{"compound": "CdO8W2Zn", "space_group": "No. 3", "system": "+1.6% strain applied along the [001] axis", "method": "CHGNet 0.3.0 (machine-learned potential)", "strain energy per atom [meV atom⁻¹]": 1.226, "uniaxial stress σ (positive in tension) [GPa]": 1.987}